a 4-layer stack of H-MoTe2 in AbA BcB CbC BaB stacking (site letters run upward through the stack, cations lowercase and anions uppercase) was studied in HSE06 on r2SCAN+rVV10 geometries (remark: not checked against measurements), where its layer-resolved CBM weight (layer 1, numbered bottom to top) equals 19 %, its layer-resolved CBM weight (layer 2, numbered bottom to top) equals 39 %, its layer-resolved CBM weight (layer 3, numbered bottom to top) equals 34 % and its layer-resolved CBM weight (layer 4, numbered bottom to top) equals 8 %. a 4-layer stack of BN in Ab Ba Ab Ba stacking (sites lettered from the bottom, anions in capitals) was studied in r2SCAN+rVV10 (remark: not checked against measurements), where its layer-resolved CBM weight (layer 1, numbered bottom to top) equals 11 %, its layer-resolved CBM weight (layer 2, numbered bottom to top) equals 39 %, its layer-resolved CBM weight (layer 3, numbered bottom to top) equals 39 % and its layer-resolved CBM weight (layer 4, numbered bottom to top) equals 11 %. 4 ML WS2 with layer sequence (AbA)(BcB)(CaC)(AbA) (site letters run upward through the stack, cations lowercase and anions uppercase) was studied in r2SCAN+rVV10 (remark: not checked against measurements), where its layer-resolved CBM weight (layer 1, numbered bottom to top) equals 100 %, its layer-resolved CBM weight (layer 2, numbered bottom to top) equals 0.00 %, its layer-resolved CBM weight (layer 3, numbered bottom to top) equals 0.00 % and its layer-resolved CBM weight (layer 4, numbered bottom to top) equals 0.00 %. a 4-layer stack of MoSe2 in AbA BcB CaC AbA stacking (sites lettered from the bottom, anions in capitals) was studied in rev-vdW-DF2 with spin-orbit coupling (remark: not checked against measurements), where its layer-resolved CBM weight (layer 1, numbered bottom to top) equals 30 %, its layer-resolved CBM weight (layer 2, numbered bottom to top) equals 42 %, its layer-resolved CBM weight (layer 3, numbered bottom to top) equals 23 % and its layer-resolved CBM weight (layer 4, numbered bottom to top) equals 6 %. Within rev-vdW-DF2 with spin-orbit coupling, a 4-layer stack of InSe in AbbA CaaC AbbA BccB stacking (site letters run upward through the stack, cations lowercase and anions uppercase) (remark: not checked against measurements) is found to have a layer-resolved CBM weight (layer 1, numbered bottom to top) of 23 %, a layer-resolved CBM weight (layer 2, numbered bottom to top) of 25 %, a layer-resolved CBM weight (layer 3, numbered bottom to top) of 27 % and a layer-resolved CBM weight (layer 4, numbered bottom to top) of 25 %. Within HSE06 on r2SCAN+rVV10 geometries, 4L WSe2 (AbA/BcB/CbC/AcA) (site letters run upward through the stack, cations lowercase and anions uppercase) (remark: not checked against measurements) is found to have a layer-resolved CBM weight (layer 1, numbered bottom to top) of 16 %, a layer-resolved CBM weight (layer 2, numbered bottom to top) of 34 %, a layer-resolved CBM weight (layer 3, numbered bottom to top) of 34 % and a layer-resolved CBM weight (layer 4, numbered bottom to top) of 16 %. 4-layer MoS2 with AbA CaC AbA BcB stacking (site letters run upward through the stack, cations lowercase and anions uppercase) was studied in rev-vdW-DF2 with spin-orbit coupling (remark: not checked against measurements), where its layer-resolved CBM weight (layer 1, numbered bottom to top) equals 16 %, its layer-resolved CBM weight (layer 2, numbered bottom to top) equals 48 %, its layer-resolved CBM weight (layer 3, numbered bottom to top) equals 29 % and its layer-resolved CBM weight (layer 4, numbered bottom to top) equals 7 %.